Crystal; Space group; System; Theory; Remark; Result
monoclinic gallium(III) oxide; -; nearest-neighbor In_{Ga}–Ge_{Ga} pair; HSE06; -; "binding energy Eb (Fermi level at the host's own trapped hole's level, positive = bound) 0.03 eV; binding energy Eb (Fermi energy at mid-gap, positive = bound) 0.03 eV; binding energy Eb (Fermi energy at the conduction band edge, positive = bound) 0.03 eV; binding energy Eb (neutral defects, positive = bound) 0.03 eV"
strontium magnesium rhodium oxide (Sr2MgRhO6); No. 87; (001) surface, top layer MgRhO4, then Sr2O2, from the bulk band edges; r²SCAN; -; VBM depth below vacuum 5.8 eV
La5Si2Bi2 (110) surface; No. 64; top layer La, then Si; r²SCAN+rVV10; -; work function Φ 3.1 eV
gallium aluminum fluoride (GaAlF6); No. 148; Pm_{Ga}; r²SCAN with HSE06 band edges; -; "number of unpaired electrons outside 4f shells in charge state +1 1; number of unpaired electrons outside 4f shells in charge state 0 0.00; number of unpaired electrons outside 4f shells in charge state -2 0.00"
steedeite (NaMn2H2Si3BO11); -; (010) surface, top layer O, then 2 O, from the bulk band edges; r²SCAN+U; -; electron affinity χ 2.0 eV
Hf-Pd-Ga compound HfPdGa; No. 190; (0001) surface, top layer a half-occupied layer of Pd, then Hf3Pd; r²SCAN; -; work function Φ 3.9 eV
cotunnite HfO2; Pnma; Ta on Hf's site; r²SCAN with HSE06 band edges; -; 300 K emission peak width (FWHM) for capture of a VBM hole by the 0 charge state 0.59 eV
W3.75Nb1.25Si3; No. 140; disordered solid solution; r²SCAN; -; atomic volume 15 Å³ per atom
w-boron nitride; -; H_{i}; HSE06; further charges may be stable; "transition level (+1/-1) above Ev 3.63 eV; transition level (+1/-1) below Ec 2.90 eV"
ZnSnSbP; No. 122; disordered solid solution; r²SCAN+rVV10; -; atomic volume 26 Å³ per atom
calcium platinum rhodium oxide (Ca2PtRhO6); No. 12; (001) surface, top layer CaO, then O, from the bulk band edges; r²SCAN; -; VBM depth below vacuum 3.7 eV
magnesium mercury sulfide (MgHg2S3); No. 36; (100) surface, top layer HgS, then MgS, from the bulk band edges; HSE06; -; VBM depth below vacuum 6.5 eV
Sr3Te2S; No. 139; N_{S}, in the growth that favours it most; r²SCAN+rVV10 with HSE06 band edges; -; "energy of formation for net charge +3 with the electron chemical potential at the VBM 0.68 eV; energy of formation for net charge +2 with the electron chemical potential at the VBM 0.71 eV; energy of formation for net charge 0 with the electron chemical potential at the VBM 1.92 eV; energy of formation for net charge -1 with the electron chemical potential at the VBM 2.91 eV"
Ce-Tl compound Ce3Tl5; No. 63; (111) surface, top layer Ce, then Ce and 3 Tl; r²SCAN; -; surface energy 0.8 J/m2
zinc rhodium selenide (ZnRh2Se4); No. 227; F_{Se}; r²SCAN with HSE06 band edges; further charges may be stable; "donor level (+1/0) above Ev 1.08 eV; donor ionization energy (+1/0) 0.25 eV"
Ta3SiC2; No. 194; -; r²SCAN; -; E_f -0.6 eV per atom